Simulation summary

Within DFT (PBEsol), Sr₂ZrPbO₆ [I4/m] is found to have a wavenumber of the lowest-lying optical phonon at the Brillouin zone centre (negative if imaginary) of -107.7 cm-1.
Within r2SCAN meta-GGA, Ti₃MoSi₄ [Pm] ((001)-plane biaxial strain: -4.5%) is found to have a longest Ti–neighbour distance in the first coordination sphere of 2.768 angstrom and a strain component in the direction normal to (001) of 5.272 %.
Within DFT (PBEsol), ordered Rh₅Sn₀.₅Ge₂.₅ [Pm] is found to have an average DOS within approximately ±0.4 eV of the Fermi level of 0.544 states/eV per atom.
Re3Ge [Pm-3n] was studied in HSE06 hybrid DFT (remark: without LO-TO splitting), where its maximum zone-center phonon frequency (no LO-TO splitting) equals 217 cm-1.
Fe₄IrAl₅ [P4/mmm] was studied in PBEsol+SOC, where its net magnetic moment μ equals 0.25 μ_B/atom.
Within r2SCAN meta-GGA, Mg₂Zn₃S₄Se [Imm2] is found to have a CBM effective mass of 0.21 m_e.
Within r2SCAN meta-GGA, Ga4Al2N5As [Cm] is found to have a mass per unit volume of 5.204 g/cm^3, a mean nearest-neighbor separation of 1.970 angstrom, an a-axis lattice constant of 12.26 angstrom, a unit-cell edge length b of 3.294 angstrom, a c of 7.822 angstrom and a cell angle beta (conventional cell) of 105.0 °.
Fe₃GaGe₂ [P6/mmm] was studied in PET-OMat-S (machine-learned potential), where its GH equals 76.08 GPa, its VRH Young's modulus equals 190.2 GPa, its elastic stiffness c11 equals 264.5 GPa, its elastic stiffness c12 equals 99.30 GPa, its elastic stiffness c13 equals 40.57 GPa and its elastic stiffness c33 equals 258.2 GPa.